According to HSE06, a MoAlSr$_2$O$_6$(110) slab [#139] (terminated by half a plane of Sr$_2$O$_2$, with AlMoO$_4$ and Sr$_2$O$_2$ beneath, from the bulk band edges) has a VBM depth below vacuum of 2.58 eV.

According to r2SCAN, a CrCu$_2$Ba$_2$F$_{12}$(001) slab [#2] (F-terminated, with F beneath) has a work function of 7.50 eV.

According to HSE06, Hf on the In site next to an In monovacancy (HfIn–VIn) in IGZO [#10] (ordered alloy structure) (remark: the host may rearrange around Hf_In–v_In(+1); Hf_In–v_In can rearrange into a lower defect) has a transition level (-1/+1) above E$_v$ of 1.13 eV and a transition level (-1/+1) below E$_c$ of 1.86 eV.

At the r2SCAN level, a Heusler GaNbNi$_2$(111) slab (terminated by half a plane of Ga, with Ni beneath) shows a work function of 4.84 eV.